DFT results

* freestanding (100)-oriented monoclinic ZrO2 (P21/c) thin film with a thickness of 6 cation layers, 2 O adsorbed as peroxide per 28 Å² cell on each surface: r²SCAN+rVV10 (remark: not checked against measurements) γ_surf (mean of both faces, relative to the crystal and free O2 at 0 K) 2.2 J/m2, energy with respect to the bulk monoclinic (P21/c) phase and isolated O2 at 0 K 634.8 meV per cation, adsorption energy per O atom as peroxide, relative to the bare film and O2 (negative if favorable) 0.218 eV, abs. face-to-face vacuum-level offset 0.01 eV, shift in bulk-based ionization potential from the bare-slab value (averaged over both surfaces) 1.34 eV